Computed values

When thermal ALD-Ru on Ru(0001) (precursor: Ru(C6H6)(TMM), reactant: N2O) (doses: 10 Pa for 2 s then 100 Pa for 10 s, with 5 s purges, tmm: trimethylenemethane) is calculated with a mean-field microkinetic model on r2SCAN+rVV10//rev-vdW-DF2 (worse than guessing on published processes) (remark: this model missed its lab check; the model has no sink for the precursor's carbon, so any that stays limits growth; self-limited growth, with solid C favoured), the net Ru gain per ALD cycle at a substrate temperature of 300 °C is 1.1 atoms/nm².